Calculated properties

At the r2SCAN level, NbMnO4 (No. 2) shows a theoretical density of 5.33 g/cm^3, a ΔE vs. competing phases of 8 meV/atom and a cohesive energy E_c of 6.07 eV/atom. As measured, NbMnO4 (rutile, P42/mnm) has a density of 5.02 g/cm³ (293 K, pycnometry).